1. amorphous Sn71Ge15Ga14 oxide: r²SCAN+rVV10 (remark: a learned potential made the glass) electronic dielectric constant 4.10, static dielectric constant 13.5
2. an amorphous solid of 80.0% TeO2, 20.0% WO3 by moles: r²SCAN+rVV10 (remark: a learned potential made the glass) electronic dielectric constant 4.56, static dielectric constant 26.2
3. amorphous 42ZnO-27SnO2-18WO3-13SiO2 (mol%): r²SCAN+rVV10 (remark: a learned potential made the glass) electronic dielectric constant 3.73, static dielectric constant 11.9
4. amorphous Sb39Te61: r²SCAN+rVV10 (remark: a learned potential made the glass) electronic dielectric constant 21.1, static dielectric constant 66.7
5. amorphous Ge38Se34S28: r²SCAN+rVV10 (remark: a learned potential made the glass) electronic dielectric constant 6.44, static dielectric constant 10.2
6. amorphous 75HfO2-13SiO2-12GeO2 (mol%): r²SCAN+rVV10 (remark: a learned potential made the glass) electronic dielectric constant 3.87, static dielectric constant 14.3
7. amorphous 62.7ZrO2-29.2HfO2-8.1La2O3 (mol%): r²SCAN+rVV10 (remark: a learned potential made the glass) electronic dielectric constant 4.55, static dielectric constant 23.8
8. amorphous Si52H48 (density 2.115 g/cm³): r²SCAN+rVV10 (remark: a learned potential made the glass) electronic dielectric constant 10.6, static dielectric constant 13.1
9. amorphous Zr81Sr19 oxide: r²SCAN+rVV10 (remark: a learned potential made the glass) electronic dielectric constant 4.29, static dielectric constant 21.4
10. amorphous Si68Mg22B10 oxynitride with 25% N: r²SCAN+rVV10 (remark: a learned potential made the glass) electronic dielectric constant 2.68, static dielectric constant 6.28
11. amorphous 53.8Ga2O3-46.2SiO2 (mol%): r²SCAN+rVV10 (remark: a learned potential made the glass) electronic dielectric constant 2.96, static dielectric constant 8.43
12. amorphous 35.6ZrO2-32.2TiO2-14.9Al2O3-17.2HfO2 (mol%): r²SCAN+rVV10 (remark: a learned potential made the glass) electronic dielectric constant 4.40, static dielectric constant 20.3
13. amorphous As44Ge16P7Se33: r²SCAN+rVV10 (remark: a learned potential made the glass) electronic dielectric constant 10.1, static dielectric constant 14.5
14. amorphous Si56Mg36Al8 oxide: r²SCAN+rVV10 (remark: a learned potential made the glass) electronic dielectric constant 2.45, static dielectric constant 6.37
15. amorphous 57.1SiO2-14.3Al2O3-28.6TiO2 (mol%): r²SCAN+rVV10 (remark: a learned potential made the glass) electronic dielectric constant 2.83, static dielectric constant 6.97
16. amorphous Si60P30Al10 oxide: r²SCAN+rVV10 (remark: a learned potential made the glass) electronic dielectric constant 2.19, static dielectric constant 4.20
17. amorphous 47.1In2O3-26.5SnO2-19.1ZnO-7.4SiO2 (mol%): r²SCAN+rVV10 (remark: a learned potential made the glass) electronic dielectric constant 4.30, static dielectric constant 15.0
18. amorphous 78HfO2-12.1ZrO2-5.5Lu2O3-4.4Al2O3 (mol%): r²SCAN+rVV10 (remark: a learned potential made the glass) electronic dielectric constant 4.21, static dielectric constant 18.7
19. amorphous 90.7SiO2-9.3B2O3 (mol%): r²SCAN+rVV10 (remark: a learned potential made the glass; the cells have voids) electronic dielectric constant 2.15, static dielectric constant 3.73
20. amorphous 39.6Al2O3-50.7SiO2-9.7Y2O3 (mol%): r²SCAN+rVV10 (remark: a learned potential made the glass) electronic dielectric constant 2.72, static dielectric constant 7.65
21. amorphous 37.3Al2O3-50.7SiO2-11.9B2O3 (mol%): r²SCAN+rVV10 (remark: a learned potential made the glass) electronic dielectric constant 2.41, static dielectric constant 5.69
22. amorphous As45S34Se21: r²SCAN+rVV10 (remark: a learned potential made the glass) electronic dielectric constant 7.34, static dielectric constant 10.5
23. amorphous 33.7SnO2-33.7ZnO-16.3In2O3-16.3GeO2 (mol%): r²SCAN+rVV10 (remark: a learned potential made the glass) electronic dielectric constant 4.16, static dielectric constant 16.7
24. amorphous 88.9ZnO-11.1In2O3 (mol%): r²SCAN+rVV10 (remark: a learned potential made the glass) electronic dielectric constant 4.47, static dielectric constant 13.6
25. amorphous Si0.64Al0.27Ca0.09O1.226N0.366: r²SCAN+rVV10 (remark: a learned potential made the glass) electronic dielectric constant 2.77, static dielectric constant 7.01
26. amorphous 72.4Ta2O5-27.6ZrO2 (mol%): r²SCAN+rVV10 (remark: a learned potential made the glass) electronic dielectric constant 4.41, static dielectric constant 18.9
27. amorphous As19Ge6Se75: r²SCAN+rVV10 (remark: a learned potential made the glass) electronic dielectric constant 7.34, static dielectric constant 9.93
28. amorphous B67H24N9 (density 1.426 g/cm³): r²SCAN+rVV10 (remark: a learned potential made the glass) electronic dielectric constant 4.72, static dielectric constant 6.05
29. amorphous Si0.88B0.06Ca0.06O0.456N0.969: r²SCAN+rVV10 (remark: a learned potential made the glass) electronic dielectric constant 3.46, static dielectric constant 7.28
30. amorphous Ga43Ge30Zn27 oxide: r²SCAN+rVV10 (remark: a learned potential made the glass) electronic dielectric constant 3.52, static dielectric constant 11.3
31. amorphous Ge11Se89: r²SCAN+rVV10 (remark: a learned potential made the glass) electronic dielectric constant 6.66, static dielectric constant 8.10
32. amorphous Hf0.77Si0.23O1.24N0.507: r²SCAN+rVV10 (remark: a learned potential made the glass) electronic dielectric constant 4.74, static dielectric constant 19.1